Cu5GeP [P4/mmm] by r2SCAN -> phonon-limited electrical resistivity at 300 K in the lowest-resistivity direction 9.21 micro-ohm cm
monoclinic Sn9TiO20 [C2/m] by r2SCAN -> V/N 12 Å^3/atom